According to HSE06 hybrid DFT, AgGa3P2Se2 (space group P-4m2) has a V/N of 23 A^3/atom.
According to SevenNet-l3i5 (machine-learned potential), PtAlIn (space group P4/mmm) (2 + 2 superlattice) has a V/N of 20 A^3/atom.
At the r2SCAN meta-GGA level, BiSbTe<sub>2</sub>Se<sub>2</sub> (space group C2/m, No. 12) (2 + 2 superlattice) shows a V/N of 35 A^3/atom.
According to PET-OMat-S (machine-learned potential), Ca<sub>4</sub>Zn<sub>2</sub>Al (space group R-3m, No. 166) has a V/N of 28 A^3/atom.